{"formula": "SrPd4Si4", "case": "(100) slab, thickness: approx. 8 Å, indexing: ordered cell, substitution: Cu for outermost Pd", "xc": "r²SCAN", "work function [eV]": 4.31}
{"formula": "SrCa2Ga9", "sg": "R-3m", "xc": "HSE", "formation energy [eV per atom]": -0.34}
{"formula": "TaNb2WC4", "sg": "R3m", "case": "(11-20) surface, 4.7 Å film", "xc": "HSEsol", "remark": "doubtful: it includes the strain energy of another functional's geometry", "surface energy [J/m²]": 3.53}
{"formula": "Pt4Cu2Al9", "sg": "P3m1", "case": "In at the Al position (site 6 of 9), 1 of 27 replaced", "xc": "PET-OMat-S (machine-learned potential)", "substitution energy [eV]": 0.83}